First-principles data

We ran BLYP on Ag₄Au₅Cu₆ (space group No. 146) (remark: doubtful: it includes the strain energy of another functional's geometry) and found that its alloy formation enthalpy from the P3̄m1 parent compounds Au₃Cu₂ and Ag₃Cu₂ is -16.23 meV atom⁻¹.